DFT results

crystal  space group  case  method  remark  result
Ra2B5O9I  Pnn2  I on O's site, site 4c at 0.06 0.28 0.42  r2SCAN with HSE06 band edges  -  zero-phonon line for hole capture in charge state 0 3.96 eV; Franck-Condon shift d$_{FC}$ for capture of a hole by a center of charge 0 1.82 eV; average vibrational quantum for hole capture by a center of charge 0 73 meV; classical barrier for nonradiative hole capture in charge state 0 0.63 eV; emission peak energy for radiative hole capture in charge state 0 2.14 eV; free-to-bound emission linewidth at 300 K (hole capture in charge state 0) 0.91 eV
La2ZnPtO6  P21/c  La vacancy  r2SCAN with HSE06 band edges  further charges may be stable  ZPL energy for electron capture by the -2 charge state 2.46 eV; lattice relaxation energy for electron capture by the -2 charge state 0.68 eV; mean phonon energy of the q → q − 1 electron-capture transition with q = -2 60 meV; lower bound on the Huang–Rhys factor S for electron capture in charge state -2 11.5; classical barrier for nonradiative electron capture in the -2 charge state 1.16 eV; E$_{em}$ (radiative e⁻ capture, initial charge -2) 1.78 eV
Sc2TeO6  P42/mnm  interstitial Te  r2SCAN with HSE06 band edges  further charges may be stable  zero-phonon line for hole capture in charge state +3 2.40 eV; Franck-Condon shift d$_{FC}$ for capture of a hole by a center of charge +3 1.41 eV; average vibrational quantum for hole capture by a center of charge +3 52 meV; Huang–Rhys factor S (lower bound, hole capture, q = +3) 27.1; classical barrier for nonradiative hole capture in charge state +3 0.18 eV; emission peak energy for radiative hole capture in charge state +3 1.00 eV
SnAlCuSe$_4$  I$\bar{4}$, No. 82  Sn on the Cu site  r2SCAN+rVV10 with HSE06 band edges  further charges may be stable  ZPL energy for electron capture by the +2 charge state 1.18 eV; lattice relaxation energy for electron capture by the +2 charge state 0.44 eV; mean phonon energy of the q → q − 1 electron-capture transition with q = +2 22 meV; classical barrier for nonradiative electron capture in the +2 charge state 0.31 eV; E$_{em}$ (radiative e⁻ capture, initial charge +2) 0.74 eV; 300 K emission peak width (FWHM) for capture of a CBM electron by the +2 charge state 0.37 eV